Computed values

Calculations on gold(111) in contact with α-silicon nitride-structured silicon nitride (10−10) with r2SCAN+rVV10 yield a spacing of 2.14 Å.